Calculated properties

According to r2SCAN-L, CaPt2ZnSi [P4/nmm] has a near-Fermi-level density of states (DOS, window half-width ≈ 0.2 eV) of 0.429 states/eV per atom.

At the r2SCAN+rVV10 level, CuGaSTe [R3m, rhombohedral] (remark: doubtful: it includes the strain energy of another functional's geometry) shows a ΔE$_{f}$ of -0.30 eV per atom.

According to HSE06, Mg$_{4}$AgAl$_{3}$ [P4/mmm, tetragonal] has a volume of 19.0 A^3/atom.

At the r2SCAN+SOC level, FePt$_{6}$Cu [P4/mmm, tetragonal] shows a near-Fermi-level density of states (DOS, window half-width ≈ 0.2 eV) of 0.769 states/eV per atom, a largest atomic spin magnetic moment of 3.464 μ_B and a max. abs. orbital moment on a single atom of 0.050 μ_B.

According to HSE12s, Pt3Mn4 [R3] (at 10 GPa) (remark: not the ground state) has a near-Fermi-level density of states (DOS, window half-width ≈ 0.2 eV) of 0.370 states/eV per atom, a spin polarization near the Fermi level of -30.69 % and a largest atomic spin magnetic moment of 4.462 μ_B.

According to PBEsol, Li$_{2}$KAsI$_{6}$ [R$\bar{3}$, rhombohedral] has a lowest optical-branch frequency at the BZ center (negative for an imaginary mode) of 47.75 cm-1.

At the LDA level, Co$_{4}$CuNiAl$_{2}$ [Cmmm, orthorhombic] shows a near-Fermi-level density of states (DOS, window half-width ≈ 0.2 eV) of 1.330 states/eV per atom, a spin polarization near the Fermi level of -67.72 % and a largest atomic spin magnetic moment of 1.096 μ_B.

At the LDA level, CaLaPTe [R3m, rhombohedral] shows a lowest optical-branch frequency at the BZ center (negative for an imaginary mode) of 98.83 cm-1.